- scandium indium nitride (Sc2InN) [Cmcm], (001) facet, d_slab = 4.5 Å: HSE12 (remark: doubtful: it includes the strain energy of another functional's geometry) surface energy per unit area 1.09 J m⁻²
- Zr4CN3(11-20) surface [P-3m1], d_slab = 6.4 Å: r2SCAN meta-GGA surface energy per unit area 2.66 J m⁻²
- SrPd2Ge2 [I4/mmm], (100) surface, 4.4 Å film: PET-OMat-S (machine-learned potential) surface energy per unit area 0.73 J m⁻²
- intermetallic Ba2LaRh(100) surface [P4/nmm], d_slab = 6.1 Å: PET-OMat-S (machine-learned potential) surface energy per unit area 0.45 J m⁻²
- Ta3W2C5 [Immm], (010) surface, 8.8 Å film: rMS-RPBEl (remark: doubtful: it includes the strain energy of another functional's geometry) surface energy per unit area 1.18 J m⁻²
- barium strontium magnesium arsenide (BaSrMgAs2) [Cmc2_1], (100) facet, d_slab = 9.0 Å: vdW-DF-cx (remark: doubtful: it includes the strain energy of another functional's geometry) surface energy per unit area 1.02 J m⁻²
- Sr2Fe2OSe2F2(100) surface [I4/mmm], d_slab = 6.0 Å: HSE06 hybrid DFT (remark: doubtful: it includes the strain energy of another functional's geometry) surface energy per unit area 0.97 J m⁻²
- intermetallic Au5Cu4Ga2(001) surface [C2/m], d_slab = 9.6 Å: r2SCAN+D4+SOC (remark: doubtful: it includes the strain energy of another functional's geometry) surface energy per unit area 1.13 J m⁻²
- intermetallic Zr4IrGa(100) surface [I422], d_slab = 13.2 Å: DFT (PBEsol) surface energy per unit area 2.10 J m⁻²
- TiPd2In [P63/mmc], (10-10) surface, 11.4 Å film: PET-OMat-S (machine-learned potential) surface energy per unit area 1.45 J m⁻²
- Ca2ZnGa6 [C2/m], (110) surface, 5.0 Å film: WC (remark: doubtful: it includes the strain energy of another functional's geometry) surface energy per unit area 0.89 J m⁻²
- zinc tungsten nitride (ZnWN2) [P6_3/mmc], (11-20) facet, d_slab = 7.2 Å: DFT-LDA (remark: doubtful: it includes the strain energy of another functional's geometry) surface energy per unit area 3.31 J m⁻²
- Mn2FeGa [Fm-3m], (110) surface, 8.2 Å film: MACE-MPA-0 (machine-learned potential) surface energy per unit area 1.88 J m⁻²
- barium manganese rhodium phosphide (BaMnRhP2) [I-4m2], (100) facet, d_slab = 5.9 Å: MACE-MPA-0 (machine-learned potential) surface energy per unit area 1.10 J m⁻²
- gallium aluminum nitride (GaAl2N3) [I-4m2], (100) facet, d_slab = 9.4 Å: DFT (PBEsol) surface energy per unit area 2.26 J m⁻²
- intermetallic Co7Pt6(10-11) surface [R-3m], d_slab = 12.1 Å: DFT (PBEsol) surface energy per unit area 2.16 J m⁻²
- intermetallic Ni2AuIn2(100) surface [P4/mbm], d_slab = 3.4 Å: HSE06 hybrid DFT (remark: doubtful: it includes the strain energy of another functional's geometry) surface energy per unit area 1.29 J m⁻²
- ZrTaCSn(11-20) surface [P-3m1], d_slab = 8.2 Å: HSE12s (remark: doubtful: it includes the strain energy of another functional's geometry) surface energy per unit area 2.11 J m⁻²
- AlB2PAs2(100) surface [Imm2], d_slab = 3.5 Å: DFT-LDA (remark: doubtful: it includes the strain energy of another functional's geometry) surface energy per unit area 0.98 J m⁻²
- Ti2Co2Cu [P4/mbm], (100) surface, 10.0 Å film: HSE06 hybrid DFT (remark: doubtful: it includes the strain energy of another functional's geometry) surface energy per unit area 2.35 J m⁻²
- intermetallic Ti3VCo4(110) surface [P4/mmm], d_slab = 8.3 Å: DFT (PBEsol) surface energy per unit area 2.08 J m⁻²
- intermetallic Sc4IrBi2(101) surface [I4/mcm], d_slab = 12.3 Å: SOGGA (remark: doubtful: it includes the strain energy of another functional's geometry) surface energy per unit area 1.31 J m⁻²
- zirconium palladium aluminum antimonide (Zr2Pd2AlSb) [I-42d], (110) facet, d_slab = 4.4 Å: WC (remark: doubtful: it includes the strain energy of another functional's geometry) surface energy per unit area 1.78 J m⁻²
- yttrium manganese silicide (YMn4Si2) [Cmmm], (100) facet, d_slab = 9.6 Å: HSE06 hybrid DFT (remark: doubtful: it includes the strain energy of another functional's geometry) surface energy per unit area 2.62 J m⁻²
- barium tin telluride (BaSn5Te6) [C2/m], (010) facet, d_slab = 6.8 Å: DFT (PBEsol) surface energy per unit area 0.55 J m⁻²
- intermetallic Ti4FePd3(110) surface [P4/mmm], d_slab = 6.0 Å: EAM (force field) surface energy per unit area 1.57 J m⁻²
- Sr2CaZn9 [C2/m], (100) surface, 4.5 Å film: r2SCAN+SOC (remark: doubtful: it includes the strain energy of another functional's geometry) surface energy per unit area 0.72 J m⁻²
- intermetallic V3Mo2Cr4(10-10) surface [P-3m1], d_slab = 14.4 Å: N12 (remark: doubtful: it includes the strain energy of another functional's geometry) surface energy per unit area 3.48 J m⁻²
- Fe2NiGa inverse Heusler alloy(110) surface, d_slab = 6.0 Å: HSE06 hybrid DFT (remark: doubtful: it includes the strain energy of another functional's geometry) surface energy per unit area 1.50 J m⁻²
- intermetallic Ta2WMn(110) surface [P4/mmm], d_slab = 11.0 Å: r2SCAN meta-GGA (remark: doubtful: a missing or small moment may come from starting with too little spin, or none) surface energy per unit area 3.12 J m⁻²
- cadmium zinc telluride (Cd2ZnTe3) [Cc], (010) facet, d_slab = 13.5 Å: r2SCAN meta-GGA surface energy per unit area 0.28 J m⁻²
- silver copper oxide (AgCuO2) [P2_1/c], (001) facet, d_slab = 7.2 Å: DFT-LDA (remark: doubtful: it includes the strain energy of another functional's geometry) surface energy per unit area 1.00 J m⁻²